DFT results

Calculations on W2AlPt (Pmmm) with r²SCAN-L yield a formation energy of -0.12 eV/atom. Calculations on Al2MoO6 (P-31m) with PET-OMat-S+D3(BJ) (machine-learned potential) yield a volume of 9.4 Å^3/atom. With DFT-PBEsol, we obtain for Fe8 Zn1 (I4/mmm) a magnetic moment of 1.94 μB per atom. With DFT-PBEsol, we obtain for B2 Bi5 Ga2 In1 (R3m) a volume of 28.2 Å^3/atom. With PET-MAD-S 1.6 (machine-learned potential), we obtain for Ca1 Ga2 Ir2 (P4/mbm) a formation energy of -0.60 eV/atom. Calculations on LuGeTeO6 (P312) with DFT-r2SCAN yield a theoretical Eg of 0.00 eV. With optB88-vdW, we obtain for half-Heusler YNiBi (-2% biaxial strain in the (001) plane) a strain energy per atom of 11.90 meV per atom and a mean biaxial stress (tension positive) of -4.388 GPa. With DFT-PBEsol, we obtain for Co3 Fe2 Mn5 (P4/mmm) (+2% biaxial strain in the (100) plane) a c of 14.28 Å, a theoretical density of 8.428 g/cm³, a mean nearest-neighbor separation of 2.429 Å, a minimum first-shell coordination distance d_min of Fe of 2.418 Å, a d_max from Fe to its first coordination shell of 2.425 Å and a lattice strain perpendicular to the (100) planes of -2.221 %. Calculations on Ge1 N8 Pb1 Si4 (I-4) (+3% shear strain between [100] and [001]) with AM05 yield a theoretical min. direct gap of 2.232 eV. Calculations on Br2 Fr3 H1 (P-3m1) with DFT-PBEsol yield a formation energy of -1.23 eV/atom. Calculations on Sr2YTaO6 (P21/c) with HSE06+BSE yield a lowest direct exciton binding energy of 0.753 eV, a lowest optically allowed excitonic transition energy of 4.976 eV and an index of refraction at 589 nm (excitons included) of 2.114. Calculations on Al2 Ge1 Mn1 O6 (R3) with HISS yield a volume of 9.2 Å^3/atom. Calculations on HfZr3Pb2As2 (P3m1) (on the lattice of HfZr3Sb2As2) with DFT-r2SCAN yield a bulk modulus B of 118 GPa. Calculations on Ag1 Pt1 (P4/mmm) with DFT (LDA) yield an electronic DOS in a window of about ±0.2 eV centered on the Fermi energy of 0.684 states/eV per atom. Calculations on Pb4SSe2Te (F222) with mTASK (remark: doubtful) yield a k (589 nm) of 0.260. With PET-OMat-S (machine-learned potential), we obtain for Al1 Cu5 Nb2 (Pmmm) a wavenumber of the lowest-lying optical phonon at the Brillouin zone centre (negative if imaginary) of 44.18 cm⁻¹. Calculations on Cu2B2S3Se (P1) with HSE03 (remark: doubtful: it includes the strain energy of another functional's geometry) yield an E_rel (reference: C2 ordering, 50% unlike pairs) of 3.277 meV per atom. Calculations on Al1 Co1 Pt1 Ti1 (F-43m) with r²SCAN+rVV10 yield a formation energy of -0.90 eV/atom. Calculations on Fe5 Pt2 Rh1 (I4/mmm) with DFT-PBEsol yield a volume of 12.7 Å^3/atom. Calculations on C26H10N4O4 (P-1) with HISS+SOC yield a theoretical min. direct gap of 0.835 eV. With DFT-PBEsol, we obtain for TiCuFeAl (F-43m) a single-crystal elastic constant C44 of 102.9 GPa, an isotropic Poisson ratio (VRH) of 0.327, a speed of sound (longitudinal, polycrystalline) of 6.436 km s⁻¹, a polycrystalline shear wave velocity of 3.264 km s⁻¹ and a Debye temperature from elastic constants of 468.7 K. Calculations on Ni7 V1 (Fm-3m) with DFT (LDA) yield a magnetic moment of 0.10 μB per atom. Calculations on CoPt (P-3m1) with DFT-PBEsol (remark: doubtful) yield a magnetocrystalline anisotropy energy (MAE, easy axis positive) of 0.075 meV per atom and a volumetric magnetocrystalline anisotropy Kmc (positive for easy axis, negative for easy plane) of 0.916 MJ/m³. When CoPt (L1_0) is measured, the magnetic anisotropy constant is 4.9 MJ/m³ (uniaxial Ku). With DFT (LDA), we obtain for Al1 Ga1 Ni2 Sn1 (P2/m) an electronic DOS in a window of about ±0.4 eV centered on the Fermi energy of 0.261 states/eV per atom.